DFT results

orthorhombic OSn in #31, 2D slab, 1 ML / DFT (LDA) / energy of cleavage 0.3 J/m²
trigonal ordered WS$_{0.5}$Se$_{1.5}$ in #156, V$_{W}^{×}$ (next to 6 Se), periodic cell with 24 atoms / HSEsol (remark: doubtful: the moment doesn't fit the electron count, so bands are partly filled on this k-mesh) / computed energy of the lowest unoccupied state relative to the highest occupied state 0.000 eV / net spin magnetization integrated over the cell 1.5 Bohr magnetons / maximum spin magnetic moment on a single atom 0.204 Bohr magnetons
zincblende AsGa in #216, Zn$_{Ga}$, 1 out of 16 / DFT-PBE (remark: doubtful) / substitution energy 0.6 eV
orthorhombic Ba$_2$O$_6$SnTi in #25, F$_{O}$ (site 5 of 5), 1 out of 24 / SevenNet-0 (machine-learned potential) / substitution energy -0.9 eV
cubic Cs$_4$I$_{12}$Pb$_3$Sn in #229 / DFT-PBEsol / enthalpy of formation -1.1 eV per atom
GaAlP2 in Pmn21, (100) surface, 7.7 Å film / DFT-PBE (remark: doubtful: it includes the strain energy of another functional's geometry) / γ$_{surf}$ 0.8 J/m²
MnP-type NiSi in #62, (001) facet, film thickness 5.6 Å / DFT-PBE / WF 4.3 eV [expt.: NiSi (Pnma): work function 4.84 eV]
InNbSe₂Te₂ in P2/m, No. 10, S atom occupying a Te lattice site (S_Te), site fraction 1/8 / rev-vdW-DF2 (remark: doubtful: it includes the strain energy of another functional's geometry) / substitution energy -0.9 eV